Calculated properties

HSE06@PBE gives Y₃Si₆N₁₁ (P4bm, #100) ((001) in-plane biaxial strain of +1.5%) a calculated band gap of 4.35 eV.
PBE0@PBE gives tantalum pentoxide (I4/mmm, #139) a calculated band gap of 4.10 eV. Experimentally, Ta2O5 (phase not stated) has a band gap of 3.9 eV.
GW (G0W0@PBE) gives rock-salt silver chloride (ε_[001] = -1.6%, uniaxial) a calculated band gap of 2.33 eV. When unstrained AgCl (Fm-3m) is measured, the band gap is 3.3 eV (approximate).
HSE06@PBE gives Ca₂MgH₄Sb₂O₁₀ (P1̄, #2) (with the lattice vectors of Ca₂MgH₄P₂O₁₀) a calculated band gap of 4.54 eV.
HSE06 gives ScInAl₂N₄ (P1, #1) (ordering with P1 symmetry, 67% of pairs unlike) a calculated band gap of 3.40 eV.
BLYP predicts that gallium-I (biaxially strained by -4.5% in the (001) plane, cell otherwise fixed) has a calculated band gap of 0.00 eV. Measurements on unstrained Ga (Cmce) find a band gap of 0 eV (a metal, no gap).
PBEsol predicts that β1-NiZn ((001) in-plane biaxial strain of -2.4%) has a calculated band gap of 0.00 eV.
GLLB-SC gives Ge₃SiO₈ (C2/m, #12) (-2.4% [001] uniaxial strain, lateral dimensions fixed) a calculated band gap of 4.81 eV.
rSCAN predicts that Li₂AuGa (F4̄3m, #216) has a calculated band gap of 0.00 eV.
PBEsol predicts that Ga₅AlN₆ (R3, #146) (ε_[0001] = +1%, uniaxial) has a calculated band gap of 2.18 eV.
PBEsol gives zirconium germanate (I4̄m2, #119) (under 4 GPa) a calculated band gap of 3.23 eV.
LDA gives antimony telluride (R3̄m, #166) ((0001) in-plane biaxial strain of -1.5%) a calculated band gap of 0.00 eV. Experiment gives unstrained Sb2Te3 (R-3m) a band gap of 0.3 eV (300 K).